AgC8Hf12S8 (space group R-3m, No. 166) / r²SCAN / crystallographic density Dx: 9.07 g/cc / E_coh: 6.93 eV atom⁻¹ / D(EF): 0.124 per eV per atom
CaHf3N5Sm (space group P6_3mc, No. 186) / r²SCAN / crystallographic density Dx: 10.17 g/cc / energy relative to competing phases: 68 meV per atom / D(EF): 0.20 per eV per atom
dirubidium peroxide (Rb2O2) (space group P-62m, No. 189) / r²SCAN / crystallographic density Dx: 4.01 g/cc / energy relative to competing phases: 33 meV per atom / E_coh: 2.87 eV atom⁻¹; vs experimental value: Rb2O2 (Immm): density = 3.802 g/cm³ (X-ray density)
AlAs4CsSi3 (space group P2, No. 3) / r²SCAN / crystallographic density Dx: 3.50 g/cc / energy relative to competing phases: 38 meV per atom / E_coh: 3.68 eV atom⁻¹
Ag2HgSnTe4 (space group P-42m, No. 111) / r²SCAN+rVV10 / crystallographic density Dx: 6.51 g/cc / energy relative to competing phases: 29 meV per atom / E_coh: 2.70 eV atom⁻¹ / D(EF): 0.08 per eV per atom
AcH9Ho2O9 (space group P6_3/m, No. 176) / HSE / crystallographic density Dx: 5.95 g/cc
Ir3Ru3V2 (space group P-6m2, No. 187) / r²SCAN / crystallographic density Dx: 14.99 g/cc / energy relative to competing phases: 20 meV per atom / E_coh: 6.56 eV atom⁻¹ / D(EF): 1.02 per eV per atom
Al2Nb3Si2U2 (space group Pnma, No. 62) / r²SCAN / crystallographic density Dx: 8.46 g/cc / energy relative to competing phases: 129 meV per atom / E_coh: 5.59 eV atom⁻¹ / D(EF): 0.62 per eV per atom